rev-vdW-DF2//r2SCAN+rVV10 run on HCl on m-HfO2(-111) bearing 2.3 singly coordinated OH, 2.3 bridging OH and 2.3 molecular H2O per nm², 0.76 intact molecules per nm² (remark: not checked against measurements; at best metastable, as a reacted form is lower in r2SCAN+rVV10) finished: adsorption energy (negative if bound) = -0.40 eV
r2SCAN+rVV10//rev-vdW-DF2 run on Al(C2H5)F2 adsorbed on Al/Co-terminated CoAl(110) (remark: the same calculation in rev-vdW-DF2 missed its lab check; the slab's lower magnetic state isn't used) finished: adsorption energy (negative if bound) = -1.95 eV, formation energy (against Al(s), CH4(g), HF(g) and H2(g)) = -3.07 eV